First-principles data

- HgPuO2(TeO3)2 (space group C2/m): DFT-HSE06 calculated layer band gap 3.13 eV
- CoCr3Te8 (space group C2/m, No. 12): r2SCAN+rVV10 calculated layer band gap 0.00 eV
- C6H4AgN5 (space group P-1, No. 2): r2SCAN+rVV10 calculated layer band gap 3.08 eV